{"formula": "melt-quenched amorphous As₃₄Te₆₆", "xc": "r2SCAN+rVV10", "remark": "a learned potential made the glass", "material density [g/cm3]": 5.462, "Young modulus [GPa]": 19.683, "average number of nearest neighbors per atom": 2.440, "mean bond length [angstrom]": 2.688, "formation energy per atom (E_form) [eV/atom]": 0.120}
{"formula": "melt-quenched amorphous In₂O₃-SiO₂-SnO₂ (20.8 mol% SiO₂ and 19.2 mol% SnO₂, balance In₂O₃)", "xc": "r2SCAN with HSE06's shift", "remark": "a learned potential made the glass", "index of refraction (n) for 633 nm light": 2.008}
{"formula": "a-B₂₄Fe₆₆Si₁₀", "xc": "r2SCAN meta-GGA", "remark": "a learned potential made the glass", "isochoric specific heat capacity from harmonic phonons at 500 K [J/g·K]": 0.549, "isochoric specific heat capacity from harmonic phonons at 600 K [J/g·K]": 0.561}
{"formula": "melt-quenched amorphous Ge₉Se₅₉Si₃₂", "xc": "r2SCAN with HSE06's shift", "remark": "a learned potential made the glass; this method failed a lab check: Tauc gap, between like materials", "calculated optical band gap Eg from the Tauc plot [eV]": 2.053}
{"formula": "melt-quenched amorphous Se₆₆Si₃₄", "xc": "r2SCAN meta-GGA", "remark": "a learned potential made the glass", "static relative permittivity εr": 5.741}
{"formula": "amorphous Ge29Sb20Se51", "xc": "r2SCAN+rVV10", "remark": "a learned potential made the glass", "mean Born charge of Ge [e]": 2.08, "mean Born charge of Sb [e]": 1.92, "mean Born charge of Se [e]": -1.82}
{"formula": "melt-quenched amorphous C₀.₅₇Si₀.₂₄B₀.₁₃H₀.₀₆ (mass density 2.002 g cm⁻³)", "xc": "r2SCAN+rVV10", "remark": "a learned potential made the glass", "scalar pressure P [GPa]": -3.1}
{"formula": "melt-quenched amorphous La₂O₃-Al₂O₃-HfO₂-SiO₂ (26 mol% HfO₂, 21.4 mol% Al₂O₃ and 21.4 mol% SiO₂, balance La₂O₃)", "xc": "r2SCAN+rVV10", "remark": "a learned potential made the glass", "electronic contribution to the dielectric constant": 3.63, "total static dielectric constant": 15.8}